formula & theory & remark & result \\
\hline
Pd(111) on NiSi(111) (MnP structure) & r2SCAN+rVV10 & this method failed its lab check & work of separation 4.04 J/m²; work of adhesion (at most twice the metal's surface energy) 3.78 J/m²; contact angle 0 degrees \\
Y₃Ge₅/GaAs(001) Schottky contact & r2SCAN with HSE06 band edges & this method failed a lab check: a barrier's change between two contacts on one III–V crystal; this method failed a lab check: a barrier's change between two nitrides or other such compounds on Si or Ge & electron barrier 0.28 eV; hole barrier 0.94 eV \\
PdSi on InAs(001) & r2SCAN with HSE06 band edges & this method failed a lab check: a barrier's change between two contacts on one III–V crystal; this method failed a lab check: a barrier's change between two nitrides or other such compounds on Si or Ge & electron barrier -0.39 eV; hole barrier 0.63 eV \\
C2/m NbAs₂(201̄)/P4̄m2 InGaP₂(100) [zincblende (110)] contact & r2SCAN+rVV10 with HSE06 band edges & this method failed a lab check: a barrier's change between two metals on one substrate & electron barrier 0.62 eV; hole barrier 1.16 eV \\
amorphous Y0.7Tb0.3O1.09N0.27 on 4H-SiC & r2SCAN with hybrid band edges & a learned potential made the glass; 4f levels left out & hole barrier 0.584 eV \\
P4̄m2 InGaSb₂(112) [zincblende (110)]/I4₁/amd ZrSiO₄(110) & r2SCAN+rVV10 & - & work of separation 0.43 J/m²; shortest distance across 2.06 Å; interface dipole 0.02 eV \\
F4̄3m InP(100)/Cmce BaB₂Se₆(001) & r2SCAN+rVV10 & - & work of separation 0.29 J/m²; shortest distance across 2.85 Å; interface dipole 0.38 eV \\
Pm-3m ScF3(110) on Fm-3m CdO(100) & r2SCAN+rVV10 with HSE06 band edges & - & valence offset (film less substrate) -2.87 eV; conduction offset (film less substrate) 5.05 eV \\
P4₂/mnm NiF₂(110)/R3̄m MgAl₂Se₄(0001) & r2SCAN+rVV10 & - & work of separation 0.27 J/m²; shortest distance across 3.00 Å; interface dipole 0.51 eV \\
Fm3̄m KBr(110)/R3̄ CaPtF₆(011̄2) junction & r2SCAN+rVV10 with HSE06 band edges & - & valence offset (film less substrate) 1.88 eV; conduction offset (film less substrate) 2.75 eV \\
MoRh₃/AlGaN₂(101̄0) Schottky contact & r²SCAN & - & interface energy 2.06 J/m² \\
HfSe₂/GaSe bilayer & HSE06 with r2SCAN's spin-orbit shift & - & calculated lower sheet's gap 2.983 eV; calculated upper sheet's gap 1.132 eV \\